- VAl3 [I4/mmm], cleavage on the (101) plane, D022 structure, cut between atomic planes 0.85 Å apart, with Al outermost on both sides: DFT (r2SCAN) (remark: r2SCAN probably overstates the clean faces' magnetism) rigid separation energy (at a rigid opening of 0.15 Å) 0.103 J/m², rigid separation energy (at a rigid opening of 0.3 Å) 0.362 J/m², rigid separation energy (at a rigid opening of 0.45 Å) 0.717 J/m², rigid separation energy (at a rigid opening of 0.6 Å) 1.118 J/m², rigid separation energy (at a rigid opening of 0.8 Å) 1.660 J/m², rigid separation energy (at a rigid opening of 1.05 Å) 2.272 J/m²
- Cu-Al compound CuAl2 [#140], cleavage fracture on (001) planes, C16 structure, cut between atomic planes 1.20 Å apart, with Cu outermost on one side and Al on the other: DFT (r2SCAN) rigid separation energy (at a rigid opening of 0.15 Å) 0.089 J/m², rigid separation energy (at a rigid opening of 0.3 Å) 0.297 J/m², rigid separation energy (at a rigid opening of 0.45 Å) 0.566 J/m², rigid separation energy (at a rigid opening of 0.52 Å) 0.700 J/m², rigid separation energy (at a rigid opening of 0.6 Å) 0.852 J/m², rigid separation energy (at a rigid opening of 0.8 Å) 1.209 J/m²
- molybdenum silicide MoSi2 [#139], (001) cleavage through a layer of substitutional O on Si sites, C11b structure, 2.44 O per nm² or 1 per 4 primitive cells of the plane, neutral cell, cut between atomic planes 1.33 Å apart, with Si outermost on both sides: DFT (r2SCAN) rigid separation energy (at a rigid opening of 0.25 Å) 0.340 J/m², rigid separation energy (at a rigid opening of 0.45 Å) 0.878 J/m², rigid separation energy (at a rigid opening of 0.56 Å) 1.205 J/m², rigid separation energy (at a rigid opening of 0.65 Å) 1.473 J/m², rigid separation energy (at a rigid opening of 0.9 Å) 2.178 J/m², rigid separation energy (at a rigid opening of 1.4 Å) 3.218 J/m²
- Nb [#229], decohesion at a (110) layer of interstitial hydrogen atoms, 3.24 H per nm² or 1 per 4 primitive cells of the plane, neutral cell, cut between atomic planes 2.34 Å apart: DFT (r2SCAN) rigid separation energy (at a rigid opening of 0.25 Å) 0.242 J/m², rigid separation energy (at a rigid opening of 0.45 Å) 0.682 J/m², rigid separation energy (at a rigid opening of 0.65 Å) 1.212 J/m², rigid separation energy (at a rigid opening of 0.9 Å) 1.884 J/m², rigid separation energy (at a rigid opening of 1.4 Å) 2.983 J/m², rigid separation energy (at a rigid opening of 2.2 Å) 3.925 J/m²